First-principles data

According to r2SCAN, an O vacancy holding one H in amorphous InGaZnO4 (charge +1, with H bonded to Zn at 1.65 Å, Zn at 1.71 Å, and 2.92 Å from the nearest O) (remark: a learned potential made the glass; this method's wavenumbers just missed their lab check) has a harmonic ν_max of H of 1361 cm-1 and a Bader charge of H of -0.40 e.